compound; space group; case; method; remark; result
Zn3S2Se; P63mc; at 8 GPa; GW (G0W0@r2SCAN); -; calculated band gap Eg 3.42 eV
YRhC; P42/mmc; -; r²SCAN; -; "C33 160.4 GPa; C44 41.47 GPa; VRH Poisson's ratio 0.318; longitudinal wave velocity of the polycrystalline aggregate 5.732 km/s; transverse acoustic velocity vT in polycrystalline form 2.962 km/s; elastic Debye temperature θD 388.1 K"
Ag4Au5Mn; P2/m, #10; -; r²SCAN; not the ground state; E_f -0.12 eV/atom
Y4Ti3O12; R-3; -; GGA-PBEsol; -; atomic volume 11.1 Å³/atom
Ag3Ru4; R-3m, #166; -1% biaxial strain parallel to (0001); r²SCAN; -; "density of states N(E) averaged over approximately EF ± 0.2 eV 0.948 states/eV per atom; strain energy per atom 4.556 meV per atom; average in-plane normal stress (+ tensile, − compressive) -4.755 GPa"
orthorhombic perovskite strontium molybdate(IV); Imma, #74; uniaxially strained by -0.75% along [001]; PBEsol+DMFT; -; "largest lasting magnetic moment of any d shell in the paramagnetic regime 0.439 μB; largest unscreened (instantaneous) d-shell local moment 1.749 μB; mass enhancement m*/m 1.463"
LiMg3Hf4Co6; Pm, #6; -; GGA-PBEsol; -; E_f -0.02 eV/atom
SnSi3O6; R3; on the lattice of SnGe3O6; rev-vdW-DF2; doubtful; electron effective mass m* 1.72 m_0
Zr6CN4O; C2, #5; +3% biaxial strain parallel to (001); GGA-PBEsol; -; "density of states N(E) averaged over approximately EF ± 0.4 eV 0.316 states/eV per atom; strain energy per atom 28.73 meV per atom; average in-plane normal stress (+ tensile, − compressive) 12.34 GPa"
La3YLu2O9; P3m1, #156; uniaxially strained by +1% along [0001]; MACE-MPA-0 (machine-learned potential); -; "strain energy per atom 0.508 meV per atom; longitudinal stress in uniaxial tension (+) or compression (−) 1.110 GPa"
ScTaCo; P4/nbm, #125; -; GGA-PBEsol; -; "density of states N(E) averaged over approximately EF ± 0.4 eV 1.121 states/eV per atom; Voigt–Reuss–Hill shear modulus 25.37 GPa; VRH Young's modulus 71.86 GPa; C11 200.1 GPa; C12 149.1 GPa; C13 94.63 GPa"
Co2PtSiGe; Amm2, #38; pressure: 4 GPa; GGA-PBEsol; -; "first-shell Co bond distance (max.) 2.785 angstrom; volumetric strain -2.157 %"
KBe2BO3H2; R32, #155; -; r²SCAN; -; E_f -1.90 eV/atom
corundum-type In2O3; R-3c; +4.5% shear strain between [1-100] and [11-20]; BLYP; -; "strain energy per atom 4.800 meV per atom; shear stress τ 2.560 GPa"
ordered HfRhGa0.5Al0.5; P-6m2, #187; -; MACE-MPA-0 (machine-learned potential); -; incompressibility 155 GPa
Fe5PtNi6; Cmmm; -; EAM (force field); -; lowest zone-center optical phonon frequency (negative if imaginary) 106.2 1/cm